{"formula": "bare W(110)", "case": "WOCl4 adsorbed on a full inhibitor layer of (dimethylamino)trimethylsilane (bound by SiMe3(NMe2) → SiC5H14N* + ½ H2; 2.0 per nm²), less one molecule per cell,, 1.48 nm² cell, gas at 10 Pa", "xc": "transition-state theory on optB88-vdW//r2SCAN+rVV10", "remark": "not checked against measurements; with estimated vibrations", "base-10 logarithm of the equilibrium fractional coverage of the intact adsorbate at 400 °C, without reactions": 0.0}
{"formula": "methyl-terminated amorphous SiO₂ with residual OH (2.8 Si-CH₃ and 1.4 OH per nm²), a model of SiOCH", "case": "reaction O-[C3H9Si]* + Cu(dmap)2 → O-Cu(dmap)* + [C3H9Si]dmap (Cu(dmap)2 = bis(1-dimethylamino-2-propoxo)copper) at a full inhibitor layer of (dimethylamino)trimethylsilane (bound by SiMe3(NMe2) + H* → SiC3H9* + C2H7N; 0.7 per nm²), surface cell area 1.45 nm², p = 10 Pa", "xc": "transition-state theory on ωB97M-V//r2SCAN+rVV10", "remark": "not checked against measurements; one patch of a glass that a learned potential made; the slab may have a lower form; with estimated vibrations", "log10(k/s⁻¹) from the adsorbed state at 250 °C": -1.1}
{"formula": "clean Cu(111) surface", "case": "(cyclopentadienyl)trimethoxohafnium adsorbed on a full inhibitor layer of butanethiol (bound by BuSH → C4H9S* + ½ H2; 6.1 per nm²), 1.48 nm² supercell", "xc": "transition-state theory on optB88-vdW//r2SCAN+rVV10", "remark": "not checked against measurements; with estimated vibrations", "log10 of the molecular desorption rate constant in s⁻¹ at 150 °C": 12.3}
{"formula": "bare TiN(100)", "case": "reaction [C7H6O]* + Ru(tmm)(CO)3 → [C7H6O]Ru(tmm)(CO)2* + CO (Ru(tmm)(CO)3 = tricarbonyl(trimethylenemethane)ruthenium) at a full inhibitor layer of benzaldehyde (bound by benzaldehyde → benzaldehyde*; 2.2 per nm²), less one molecule per cell,, 1.78 nm² cell", "xc": "optB88-vdW//r2SCAN+rVV10", "remark": "not checked against measurements", "energy change of reaction from isolated reactants to adsorbed products [eV]": 0.15}